Simulation summary

formula	space group	case	theory	electronic density of states near the Fermi level (within about 0.2 eV) [states/eV per atom]
NbS2	P6_3/mmc	2D sheet, 5L	PBE+D3(BJ)	0.848